DFT results

Task: estimate the ωB97X-D3(BJ) result for the gas-phase reaction Hf(CH3)2Cp2 + Si(OH)(OSiH3)3 → Hf(CH3)Cp2(OH) + Si(CH3)(OSiH3)3 (second reactant: a molecular model of a lone silanol; surface modeled: silica).
Answer: molar reaction entropy ΔrS at T = 298 K and p = 1 bar -18.4 J/(mol K) and ΔZPE of reaction 3.2 kJ/mol

Q: What does RPBE-D3(0) on r2SCAN+rVV10 geometries give for one HF molecule on free-standing monolayer 1H-WSe2 with two Se vacancies, one in each face and as close as they can be (remark: r2SCAN+rVV10 missed its lab check on the few such cases measured; the molecule can also react with the sheet)?
A: The E_ads (physisorption, negative = bound) is -0.400 eV.

Task: estimate the LAK on r2SCAN geometries result for an O atom (bonded to 2 In, 1 Ga and 1 Zn; 3.17 Å from the defect) at an O vacancy (charge +2; the missing O was bonded to 1 In, 2 Ga and 1 Zn; nearest metals In at 2.2 Å, Zn at 2.4 Å, Ga at 2.5 Å, Ga at 2.8 Å and In at 3.1 Å) in amorphous InGaZnO4 cooled from the melt at 3 K/ps (remark: such values missed their lab check; a learned potential made the glass).
Answer: nuclear quadrupole coupling constant C_Q of ¹⁷O 3.91 MHz

Q: What does r2SCAN give for H_i in 2H-MoS2 [No. 194] (2H polytype, at the measured lattice, charge -1, Cs symmetry, local vibrational mode: the 2nd highest of 3, a bend or wag of H across its bond to S)?
A: The harmonic frequency is 774 cm^-1, the harmonic frequency with the defect's H replaced by D is 555 cm^-1 and the vibrational frequency in the harmonic approximation with one sulfur-32 atom 1.43 Å from the defect's hydrogen replaced by sulfur-34 is 773 cm^-1.

Q: What does PBEsol on HSE06 geometries give for the C_O–C_O complex in quartz (SiO2) [No. 154] (charge -1, spin 1/2, about C1 symmetry, nucleus: Si with 3 O at 1.63 to 1.66 Å and 1 C at 1.80 Å, 2.83 Å from the atom with the most spin) (remark: the isotropic part lacks core polarization)?
A: The ²⁹Si isotropic hyperfine coupling constant is 20.5 MHz and the anisotropic ²⁹Si hyperfine constant b (A∥ = a + 2b) is -2.91 MHz.

Q: What does harmonic transition-state theory on RPBE//rev-vdW-DF2 give for the dissociation of adsorbed CH3OH into adsorbed CH3O and H on the Al/Sc-terminated Al3Sc(111) surface?
A: The 200 °C forward rate constant, log10(k/s⁻¹) is 7.7, the 300 °C forward rate constant, log10(k/s⁻¹) is 8.6, the 400 °C forward rate constant, log10(k/s⁻¹) is 9.3, the log10(k_rev/s⁻¹) at 300 °C, per site at unit coverages is 0.3 and the log10 of the reaction probability per incident gas molecule at 300 °C is -3.9.

Q: What does rev-vdW-DF2//r2SCAN+rVV10 give for dicarbonyl(cyclopentadienyl)(ethyl)ruthenium adsorbed on Cu2O(100) with 5.6 bridging OH per 100 Å² (model for the native oxide on copper) (A = 1.43 nm² per cell) (remark: not checked against measurements)?
A: The E_ads of the molecule (negative = bound) is -0.65 eV.

Q: What does rev-vdW-DF2 give for the band of the bend of OH bonded to two Al and Hf (the higher in wavenumber of 2 such; 2 modes per cell) at the reacting site before the step O-HfCl3* + H2O → O-HfCl2(OH)* + HCl (earlier: HfCl4 binds at O-H and loses Cl as HCl) on (0001)-oriented α-Al2O3 with a hydroxylated surface (15.3 bridging OH sites/nm²) (in-plane cell area of 1.4 nm²) (remark: not checked against measurements)?
A: The IR intensity per cell with the field normal to the surface is 71 km/mol.

Task: estimate the optB88-vdW//rev-vdW-DF2 result for the step in which adsorbed Al(C2H5)3 and adsorbed CoCl2 react to give adsorbed Al(C2H5)3Cl and adsorbed CoCl on Al/Co-terminated CoAl(110) (remark: this method puts whole depositions too far uphill; the program warned about an electronic state).
Answer: reaction energy E_rxn, non-interacting separate adsorbates -0.04 eV

Q: What does DLPNO-CCSD(T)/CBS//B3LYP-D4 plus ωB97M-V/SMD solvation give for the reaction of Ti(OH)3(NHTi(OH)3) with HCl in water to yield Ti(OH)3(NH2) and TiCl(OH)3 (non-ionized species at 1 mol·L⁻¹ in pure water, solvent not modeled explicitly) (remark: checked against only a few measurements)?
A: The Gibbs free energy change for the reaction at 25 °C is -109.5 kJ/mol.

Q: What does r2SCAN give for an O atom (bonded to 2 Ga and 1 Zn; 3.23 Å from the defect) at an O vacancy holding one H (charge +1; as H on metal; the missing O was bonded to 1 In and 2 Ga; nearest metals Ga at 1.7 Å, Ga at 1.9 Å, In at 2.2 Å, Ga at 3.4 Å and In at 3.4 Å) in amorphous In-Ga-Zn oxide (In:Ga:Zn = 1:4:1) (remark: not checked against measurements; a learned potential made the glass; without the cell's charged background, about 0.2 eV higher per unit of positive charge; with the core hole its sign may differ)?
A: The O 1s BE shift (initial state only) vs. mean O BE of the defect-free film is 0.30 eV and the initial-state O 1s core-level binding energy shift relative to the same atom in the defect-free structure is 0.10 eV.

Task: estimate the rev-vdW-DF2 result for Ga-doped Cu(110) (one substitutional Ga in the topmost layer).
Answer: z(Ga) − z(top atoms of clean surface) 0.17 Å, Ga offset from the lattice site 0.17 Å, r(Ga–nearest Cu) 2.55 Å, net Bader charge of Ga 0.21 e and largest atomic displacement in the host lattice 0.03 Å